Simulation summary

net ALD reaction MoBr₄(g) + 4 SiH₃CH₃(g) → MoSi₂(s) + 4 CH₃(g) + 6 H₂(g) + 2 SiBr₂(g) by r2SCAN+rVV10//rev-vdW-DF2 (remark: this method missed its lab check, putting depositions too far uphill) => E_elec(products) − E_elec(reactants) 7.85 eV, reaction Gibbs energy at 200 °C with all gaseous species at partial pressures of 1 bar 2.98 eV, reaction Gibbs energy at 300 °C with all gaseous species at partial pressures of 1 bar 2.11 eV, reaction Gibbs energy at 400 °C with all gaseous species at partial pressures of 1 bar 1.24 eV
ferroelectric LiNbO3 [R3c], Zr on Li's site by DD-RSH-CAM => ZPL (h⁺ capture at q = +2) 5.00 eV, lattice relaxation energy for hole capture by the +2 charge state 0.80 eV, average phonon energy ⟨ħω⟩ for hole trapping at a defect of charge +2 96 meV, HR factor S, lower limit (h⁺ capture, charge state +2) 8.3, classical NMP hole-capture barrier (initial charge state +2) 5.50 eV, emission peak energy for radiative hole capture in charge state +2 4.20 eV
titanium trialuminide (Al₃Ti) [I4/mmm], disorder due to antisite defects, D022 phase, LRO parameter η = 0.75, with 1 fully ordered and 0 fully disordered, no thermal vibrations, isotropic average by PBEsol + Kubo-Greenwood (remark: not checked against measurements) => ρ_0 160 uOhm cm
bare W(110), reaction Mo(C6H6)2 → C12H11Mo* + H* (by C-H scission) at a full inhibitor layer of acetylacetone (enol) (bound by Hacac → C5H7O2* + ½ H2; 2.7 per nm²), 1.48 nm² cell, gas at 10 Pa by transition-state theory on optB88-vdW//r2SCAN+rVV10 (remark: not checked against measurements; a structure isn't fully relaxed; assumes that the H is carried off; from a constrained structure, not a true saddle; the top may be a constrained point on the way into the layer; with estimated vibrations) => base-10 logarithm of the per-site net rate in s⁻¹ at 150 °C, assuming no competing reactions -31.4, base-10 logarithm of the per-site net rate in s⁻¹ at 250 °C, assuming no competing reactions -25.7, base-10 logarithm of the per-site net rate in s⁻¹ at 350 °C, assuming no competing reactions -21.8